When InGa [Pm-3m] is calculated with PBE, the average DOS within approximately ±0.2 eV of the Fermi level is 0.409 states/eV per atom and the Fermi velocity averaged over the Fermi surface is 14.39 10⁵ m/s. When hexagonal Ag4CuAl5 intermetallic [P-6m2] (+2.25% [11-20]/[0001] shear strain) is calculated with r2SCAN+D4, the average DOS within approximately ±0.2 eV of the Fermi level is 0.239 states/eV per atom. When trigonal Sr3Nb2HfO9 (strontium niobium hafnium oxide) [P-3m1] is calculated with WC (remark: doubtful: it includes the strain energy of another functional's geometry), the E_f is -3.1 eV atom⁻¹. We ran PBEsol on an ultrathin sheet of Hf3VSe8 (hafnium vanadium selenide) (biaxial strain ε∥ = +0.8%) (remark: doubtful) and found that its electron work function is 5.3 eV. We ran r²SCAN on orthorhombic Cr2WMoN4 (chromium tungsten molybdenum nitride) [Pmm2] (+1.5% biaxial strain parallel to (001), zero out-of-plane strain) and found that its net magnetic moment μ is 0.5 μ_B/atom. When tetragonal HfZr3Se8 (hafnium zirconium selenide) [P-4m2] (under 1 GPa) is calculated with r²SCAN, the cell volume per atom is 24 Å3/atom. When rhombohedral NiCu intermetallic [R-3m] is calculated with AM05, the average DOS within approximately ±0.2 eV of the Fermi level is 1.131 states/eV per atom, the Fermi velocity averaged over the Fermi surface is 2.708 10⁵ m/s, the spin polarization around the Fermi energy is -65.32 % and the maximum local spin moment is 0.544 Bohr magnetons. We ran GFN1-xTB (tight binding) on SnSi5 [C2/m] (+1.5% biaxial strain in the (100) plane) and found that its cell volume per atom is 24 Å3/atom.